Calculated properties

We ran HSE06 on MgPdGa (space group Pnma) and found that its density of states N(E) averaged over approximately EF ± 0.4 eV is 0.261 states/eV per atom.
We ran r²SCAN+rVV10 on a two-dimensional structure of YHBrI and found that its calculated widest gap in the density of states around EF is 3.835 eV and its calculated gap between the highest occupied and lowest unoccupied levels is 3.835 eV.